First-principles data

compound & space group & system & theory & E$_{form}$ [eV] \\
\hline
Ga$_3$AsSb$_2$ & No. 25 & neutral arsenic antisite on the antimony site (As$_{Sb}$) (site 3 of 3), 24-atom cell, chemical potentials of the pure elements & r2SCAN meta-GGA & -0.28 \\